Computed values

According to transition-state theory on optB88-vdW//r2SCAN+rVV10, the reaction O-H* + MoCl5 → O-MoCl4* + HCl at a full inhibitor layer of (dimethylamino)trimethylsilane (bound by SiMe3(NMe2) + H* → SiC3H9* + C2H7N; 2.8 per nm²) on a-SiO2 with an OH site density of 4.1 sites/nm² (lateral cell area 1.45 nm², under 10 Pa of gas) (remark: not checked against measurements; an unconfirmed saddle; one patch of a glass that a learned potential made; the separated products may be too high; the slab has a lower form; with estimated vibrations) has a log10(r_net / s⁻¹) per site at 250 °C, competing reactions neglected of -16.3, a log10(r_net / s⁻¹) per site at 400 °C, competing reactions neglected of -12.8 and a log10(r_net / s⁻¹) per site at 550 °C, competing reactions neglected of -10.5. At the transition-state theory on rev-vdW-DF2//r2SCAN+rVV10 level, the reaction [C2H3O2]* + RuCpEt(CO)2 → [C2H3O2]Ru(C5H5)Et(CO)* + CO (RuCpEt(CO)2 = dicarbonyl(cyclopentadienyl)(ethyl)ruthenium) at a full inhibitor layer of acetic acid (bound by AcOH + NH2* → C2H3O2* + NH3; 4.3 per nm²), less one molecule per cell, on amorphous Si3N4, surface groups: 4.3 NH2/nm² + 4.3 NH/nm² (lateral cell area 1.16 nm², under 10 Pa of gas) (remark: not checked against measurements; an unconfirmed saddle; its edge-sharing tetrahedra may be unusually reactive; one patch of a glass that a learned potential made; the slab has a lower form; with estimated vibrations) shows a log10(r_net / s⁻¹) per site at 150 °C, competing reactions neglected of -25.0, a log10(r_net / s⁻¹) per site at 250 °C, competing reactions neglected of -20.8 and a log10(r_net / s⁻¹) per site at 350 °C, competing reactions neglected of -17.9.